{"compound": "La4PdSn3", "space_group": "Pmm2", "system": "neutral tin vacancy (site 3 of 3), pure-element reservoirs, 32-atom supercell", "method": "rev-vdW-DF2", "remark": "doubtful: it includes the strain energy of another functional's geometry", "formation energy [eV]": 2.1}
{"compound": "BaCaMg", "space_group": "I4mm", "system": "neutral barium vacancy, pure-element reservoirs, 27-atom supercell", "method": "PET-OMat-S (machine-learned potential)", "formation energy [eV]": 1.1}
{"compound": "Cu3GeTe4", "space_group": "I-42m", "system": "neutral copper vacancy (site 1 of 2), pure-element reservoirs, 32-atom supercell", "method": "DFT-r2SCAN", "formation energy [eV]": 0.7}
{"compound": "HfNi4Al3", "space_group": "P4/mmm", "system": "neutral hafnium vacancy, pure-element reservoirs, 32-atom supercell", "method": "MS0", "remark": "doubtful: it includes the strain energy of another functional's geometry", "formation energy [eV]": 3.1}
{"compound": "Ca3La5Se8", "space_group": "R-3m", "system": "neutral lanthanum vacancy (site 3 of 3), pure-element reservoirs, 32-atom supercell", "method": "WC", "remark": "doubtful: it includes the strain energy of another functional's geometry", "formation energy [eV]": 2.2}
{"compound": "Fe3CoPtNi3", "space_group": "Fmmm", "system": "neutral platinum vacancy, pure-element reservoirs, 32-atom supercell", "method": "PET-OMat-S (machine-learned potential)", "formation energy [eV]": 2.3}
{"compound": "TiTa2Nb3Ru6", "space_group": "I4mm", "system": "neutral antisite titanium on the niobium sublattice (next to 1 Nb, 8 Ru, 1 Ta and 4 Ti), pure-element reservoirs, 24-atom supercell", "method": "DFT-PBEsol", "formation energy [eV]": -1.1}
{"compound": "Si11C", "space_group": "P-4m2", "system": "neutral carbon vacancy, 48-site supercell, μ_Si at the Si-rich limit", "method": "DFT-HSE06", "remark": "doubtful: it includes the strain energy of another functional's geometry", "formation energy [eV]": 2.4}
{"compound": "Cd2SnSiO6", "space_group": "R3", "system": "neutral O vacancy (next to 1 Si), 40-atom cell, from the pure elements", "method": "DFT-PBEsol", "formation energy [eV]": 3.8}
{"compound": "ScNi6P4", "space_group": "P-6m2", "system": "neutral nickel vacancy (4-fold site), pure-element reservoirs, 33-atom supercell", "method": "DFT-PBEsol", "formation energy [eV]": 1.1}
{"compound": "TaWMoP3", "space_group": "R3", "system": "neutral interstitial tungsten, pure-element reservoirs, 24-atom supercell", "method": "DFT (LDA)", "remark": "doubtful: it includes the strain energy of another functional's geometry", "formation energy [eV]": 7.2}
{"compound": "Ca2TiPt3Si4", "space_group": "P-4m2", "system": "neutral platinum vacancy (4-fold site), pure-element reservoirs, 30-atom supercell", "method": "DFT-r2SCAN", "formation energy [eV]": 3.7}